Calculated properties

With HSE06@PBE, we obtain for Ge1 N4 Pb2 Zr1 [Cm, no. 8] (under biaxial strain of -2% in the (100) plane) a computed band gap of 2.35 eV. Calculations on Cd1 S2 Zn1 [P3m1, no. 156] (under biaxial strain of -1.2% in the (0001) plane) with PBE yield a computed band gap of 1.30 eV. With r2SCAN, we obtain for a nanosheet of S3 Se1 Ti2 (using the Hf2S3Se cell parameters) (remark: doubtful: the cells may differ in a second way, such as a distortion that only some of them made, so their differences needn't come from the stated change) a computed band gap of 0.80 eV. With HSE06, we obtain for Sc2GeSiO7 [Cm] (+1.6% biaxial strain in the (001) plane, other dimensions held) a computed band gap of 6.35 eV.